DFT results

crystal  symmetry  system  method  remark  result
H/Ge(001)-(2×1), H-covered everywhere but the reaction site  -  reaction CH3* + H* → CH4(g) (recombinative desorption) at the two atoms of one dimer (Ge-CH3 and Sn-H), 2.56 nm² cell  transition-state theory on r2SCAN+rVV10  this method missed its lab check on barriers; the surface rearranged as it relaxed  log₁₀ of the first-order rate constant for barrier crossing at 300 °C, in s⁻¹ -4.2; log₁₀ of the first-order rate constant for barrier crossing at 400 °C, in s⁻¹ -1.6; log₁₀ of the first-order rate constant for barrier crossing at 500 °C, in s⁻¹ 0.4
free-standing (110)-cut membrane of rutile-structured TiO2 (P42/mnm) comprising 6 cationic layers  -  2×1 cell, bare, doped with 1 Sr for Ti and 1 O vacancy per 38 Å² cell, dopants in the outermost cation layer  r2SCAN+rVV10  not checked against measurements; the k-mesh can miss a band edge  IE (dopant-side face) 6.49 eV; ionisation energy of the far face 7.64 eV; EA (surface nearest the dopants) 4.22 eV; depth of the conduction band minimum below the vacuum level of the far face 5.37 eV; theoretical band gap (counting any surface states) 2.3 eV
alpha-quartz SiO2  -  substitutional Al on the Si site neighboring substitutional As on the Si site (AlSi–AsSi), net spin 1 μB at charge -1 and 0 μB at charge -2  HSE06 + one-dimensional multiphonon theory  one charge is never the lowest (negative U); the pair isn't bound at some charges; the repulsion is overstated; such values missed their lab check badly, and real capture can be far faster  direct multiphonon-emission cross section for conduction-band electron capture at room temperature, q = -1 4e-19 cm²; direct multiphonon-emission cross section for conduction-band electron capture at 150 K, q = -1 1.4e-20 cm²; direct multiphonon-emission cross section for conduction-band electron capture at 450 K, q = -1 2e-18 cm²; direct multiphonon electron capture coefficient at room temperature for the defect in charge state -1 6.7e-12 cm³/s; activation energy of the electron capture cross-section near 300 K, charge state -1 0.11 eV
ligand-exchange pathway from NbI5 + Al(C2H5)3 to Nb(C2H5)I4 + Al(C2H5)2I in the gas phase  -  -  ωB97X-D3(BJ)  -  Nb–C internuclear separation for the new bond in the first-listed product 2.15 angstrom; MBO of the newly formed Nb–C bond in product 1 1.09; q_Hirshfeld(Nb) in product 1 0.54 e; interatomic distance R(Al-I) of the newly created bond in the second product 2.47 angstrom; Mayer bond order of the new Al-I bond in the second product 1.15; q_Hirshfeld(Al) in product 2 0.51 e
amorphous TiSi2O6  -  one Cl2 molecule, at one cell's bottleneck, in a ring of 2 Ti, 4 Si and 6 O atoms, centred 2.27 Å from the nearest atom of the undisturbed glass, closest contact Cl to O 2.69 Å, at the transition state  r2SCAN+rVV10  a learned potential made the glass; bonds of the glass change; for the intact gas, which may also react with the glass  guest harm. vib. freq. (highest, glass fixed) 530 cm-1; 2nd highest harmonic frequency of the guest (host atoms fixed) 260 cm-1; 3rd highest guest harmonic frequency in the frozen-host approximation 200 cm-1; 4th highest harmonic vibrational wavenumber of the guest in the rigid glass 180 cm-1; 5th highest harmonic vibrational wavenumber of the guest in the rigid glass 130 cm-1
zinc-blende SiC  -  substitutional Au on the Si site (AuSi), net spin 1 μB at charge +2 and 2 μB at charge +1  HISS  such values missed their lab check  photon energy of vertical emission on electron capture at charge +2, if radiative 2.33 eV; vertical photoionization energy for hole emission from charge state +2 0.42 eV
2×1-reconstructed Si(001) with unrebonded SB steps, otherwise H-terminated  -  reaction Si3H8(g) → SiH(SiH3)2* + H* (dissociative adsorption) at two neighbouring atoms of a step's edge (bare Si and bare Si), 4.73 nm² cell  transition-state theory on HSE06-D3(BJ)//r2SCAN+rVV10  r2SCAN+rVV10 missed its lab check on barriers; a spin crossing wasn't calculated; its electronic state is in doubt  log10 of the rate coefficient in s⁻¹ for crossing the barrier out of the adsorbed state at 800 °C 10.9; log10 of the rate coefficient in s⁻¹ for crossing the barrier out of the adsorbed state at 1000 °C 11.3
the reaction CH3CHC* → CH2CHC* + H* on Si/Ti-terminated Ti5Si3(0001)  -  -  optB88-vdW//rev-vdW-DF2  not checked against measurements; the program warned about an electronic state  reaction energy relative to isolated adsorbed species, without coadsorbate interactions -0.97 eV
homogeneous gas-phase protolytic reaction between Ti(CH3O)2I2 and CH3OH producing Ti(CH3O)3I and HI  -  -  ωB97M-V//ωB97X-D3(BJ)  this method missed its lab check on transition metals' reaction enthalpies  heat of reaction ΔH at 298 K -2.0 kJ/mol; reaction free energy ΔG at 100 °C and 1 bar 4.8 kJ/mol; reaction free energy ΔG at 200 °C and 1 bar 6.9 kJ/mol; reaction free energy ΔG at 300 °C and 1 bar 8.8 kJ/mol; reaction free energy ΔG at 400 °C and 1 bar 10.7 kJ/mol
inward diffusion of O at the TiN(100) surface  -  1.4 O atoms/nm², from its most stable site on the surface to that up to 2.15 Å deep  r2SCAN+rVV10 + harmonic transition-state theory on rescaled rev-vdW-DF2 geometries and vibrations  not checked against measurements  decimal logarithm of the rate constant k in reciprocal seconds at 200 °C -25.6; decimal logarithm of the rate constant k in reciprocal seconds at 300 °C -19.0; decimal logarithm of the rate constant k in reciprocal seconds at 400 °C -14.3
Re  P63/mmc  Cd migration by the vacancy mechanism, on Re's site, paired with a vacancy of Re  r²SCAN  -  net Bader charge of the Cd atom in the transition state 0.08 e; Cd magnetic moment at the saddle point 0 μB; relaxation volume at the saddle point 0.1 Å3; closest Cd-Re contact in the saddle-point configuration 2.77 angstrom
non-crystalline In–Ga–Zn oxide with [In]:[Ga]:[Zn] = 1:2:1  -  H atom (neighbours Zn at 1.68 Å (which has 4 O), In at 2.02 Å (4 O); nearest O at 2.69 and 2.78 Å) at an O vacancy holding one H (charge 0; as H on metal; the missing O was bonded to 1 In, 1 Ga and 1 Zn; nearest metals Ga at 1.8 Å, Zn at 2.2 Å, In at 2.5 Å, Zn at 3.2 Å and Ga at 3.2 Å)  HSE06 on r2SCAN geometries  not checked against measurements; a learned potential made the glass; this form is never the stable one in HSE06  ¹H isotropic hyperfine coupling constant 35.6 MHz; ¹H hyperfine coupling tensor principal component (smallest in magnitude) 30.3 MHz; ¹H HFCC (intermediate-magnitude principal component) 30.9 MHz; largest-magnitude principal value of the ¹H hyperfine tensor 45.5 MHz
amorphous indium zinc oxide with an atomic In:Zn ratio of 1:3  -  Zn atom (neighbours O at 1.90, 1.98 and 1.98 Å; H at 1.67 Å; nearest metal Zn at 2.82 Å; 1.67 Å from the defect) at an O vacancy holding one H (charge +1; as H on metal; the missing O was bonded to 1 In and 3 Zn; nearest metals Zn at 1.8 Å, In at 2.1 Å, Zn at 2.5 Å, Zn at 2.6 Å and Zn at 2.9 Å)  r²SCAN  such values missed their lab check; a learned potential made the glass  ⁶⁷Zn quadrupole coupling C_Q (eQV_zz/h) -14.1 MHz; electric field gradient asymmetry parameter 0.80
amorphous In-Zn oxide (In:Zn = 1:5)  -  Zn atom (bonded to 4 O; 3.38 Å from the defect) at an O vacancy (charge 0; the missing O was bonded to 1 In and 3 Zn; nearest metals Zn at 1.3 Å, Zn at 1.5 Å, Zn at 2.1 Å, In at 2.6 Å and In at 3.4 Å)  r²SCAN  such values missed their lab check; a learned potential made the glass; includes a lasting rearrangement of the glass  ⁶⁷Zn quadrupole coupling C_Q (eQV_zz/h) 13.6 MHz; electric field gradient asymmetry parameter 0.14
amorphous SiO2 on amorphous InGaZnO4 (model 2)  -  O atom (bonded to 1 Ga at 2.05 Å, 2 Zn at 2.05 to 2.13 Å and 1 In at 2.09 Å; 2.9 Å from the defect's centre; 6.2 Å into the amorphous InGaZnO4 from the interface) at an O vacancy with added F (charge +1; 3.5 Å into the amorphous InGaZnO4 from the interface) in a stack  HSE06 ΔSCF  atoms' shifts narrowly missed their lab check; one small model of the interface  O 1s CLS vs. the same atom with the defect absent 0.58 eV
VAl3  I4/mmm  D022 structure, in tension along [001], other stresses relaxed  r²SCAN  run without spin, though a magnetic state lies lower at the highest stress; past the first instability in r2SCAN  interatomic distance of the most elongated V-Al neighbor pair at 32.5% strain in tension 3.289 angstrom